Calculated properties

r²SCAN, from the Fermi surface gives Cu₂MgY₂ (space group Cmmm) an average plasma frequency of 4.09 eV.
r²SCAN+rVV10, from the Fermi surface gives Al₆Li₅H₅ (space group I4/mmm) an average plasma frequency of 7.11 eV.
r²SCAN, from the Fermi surface predicts that In₂Zr₃ScN₂ (space group P3m1) has an average plasma frequency of 2.82 eV.
r²SCAN+D4, from the Fermi surface gives ordered Zr₀.₅Ti₀.₅Te₂ (space group P2/m) an average plasma frequency of 1.97 eV.
r²SCAN, from the Fermi surface predicts that Pt₄Mn₂P (space group I4/mmm) has an average plasma frequency of 3.89 eV.
r²SCAN, from the Fermi surface gives Cu₂NaS₂ (space group P-3m1) an average plasma frequency of 2.80 eV.
r²SCAN+rVV10, from the Fermi surface predicts that Hg₃Ag₂Y₃ (space group P-62m) has an average plasma frequency of 4.69 eV.
PBE, from the Fermi surface gives ZrY₄Ge₃ (space group P-31m) an average plasma frequency of 1.96 eV.
PBE, from the Fermi surface predicts that YSrS₂ (space group P4/nmm) has an average plasma frequency of 3.67 eV.
r²SCAN+rVV10, from the Fermi surface gives NiK₂H₅ (space group P4/mmm) an average plasma frequency of 2.79 eV.
r²SCAN, from the Fermi surface gives Chevrel-phase Mo₆AgS₈ an average plasma frequency of 1.74 eV.
r²SCAN+rVV10, from the Fermi surface gives CsTa3Te3 (space group Immm) an average plasma frequency of 3.25 eV.
r²SCAN+rVV10, from the Fermi surface gives Zr₂SiPS₂ (space group P-4m2) an average plasma frequency of 4.19 eV.
r²SCAN, from the Fermi surface gives TlZrN2 (space group P63/mmc) an average plasma frequency of 3.94 eV.
r²SCAN, from the Fermi surface predicts that Y2Cu2Cd (space group P4/mbm) has an average plasma frequency of 4.37 eV.
r²SCAN, from the Fermi surface predicts that Cu₂MnP₂ (space group P-3m1) has an average plasma frequency of 5.59 eV.
r²SCAN, from the Fermi surface predicts that TiB₁₂ (space group Fm-3m) has an average plasma frequency of 5.70 eV.
PBEsol, from the Fermi surface gives Ni₃P (space group Pnma) an average plasma frequency of 3.24 eV.
r²SCAN+rVV10, from the Fermi surface gives LaYSiI2 (space group C2/m) an average plasma frequency of 1.86 eV.
r²SCAN+rVV10, from the Fermi surface predicts that MoTe (space group P6₃/m) has an average plasma frequency of 0.80 eV.
r²SCAN, from the Fermi surface predicts that Zr₃AsSe₃ (space group Cm) has an average plasma frequency of 2.65 eV.
r²SCAN+rVV10, from the Fermi surface predicts that ordered Ta₀.₅Nb₂.₅Te₂ (space group Cmmm) has an average plasma frequency of 4.10 eV.
r²SCAN, from the Fermi surface predicts that Pd5TlAs (space group P4/mmm) has an average plasma frequency of 3.17 eV.
r²SCAN, from the Fermi surface gives 1T-Nb₂CS₂ an average plasma frequency of 3.89 eV.
r²SCAN, from the Fermi surface predicts that Cu₃YSr₂O₇ (space group Pmmm) has an average plasma frequency of 2.40 eV.
r²SCAN, from the Fermi surface predicts that Zr4ONCl4 (space group P-3m1) has an average plasma frequency of 3.60 eV.
r²SCAN, from the Fermi surface predicts that GaZr₇ (space group C2/c) has an average plasma frequency of 2.06 eV.
r²SCAN, from the Fermi surface gives WKO₃ (space group Pm-3m) an average plasma frequency of 5.34 eV.
PBE, from the Fermi surface predicts that Y2AlSi2 (space group Immm) has an average plasma frequency of 3.95 eV.
r²SCAN, from the Fermi surface gives Au₂Cs₂Cl₅ (space group P-1) an average plasma frequency of 2.10 eV.
r²SCAN+rVV10, from the Fermi surface gives NbLaSrO₄ (space group I4mm) an average plasma frequency of 2.59 eV.
r²SCAN+rVV10, from the Fermi surface predicts that Cu3Ga4Al (space group P4/mmm) has an average plasma frequency of 7.13 eV.